Calculations on Co(Me-amd)2/Si₂H₆ thermal ALD of Co on Co(0001) (doses: 10 Pa for 2 s then 100 Pa for 10 s, with 5 s purges, Me-amd: N,N'-dimethylacetamidinate) with a mean-field microkinetic model on optB88-vdW//rev-vdW-DF2 (worse than guessing on published processes) (remark: this model missed its lab check; the model has no sink for the precursor's carbon, so any that stays limits growth; saturation is unsure, as dense layers rebuild the surface; no growth of Co, with solid C favoured; that may be false, as this functional puts deposition too far uphill) yield a net Co growth per cycle (300 °C) of 0.00 atoms/nm² and a net Co growth per cycle (400 °C) of 0.00 atoms/nm².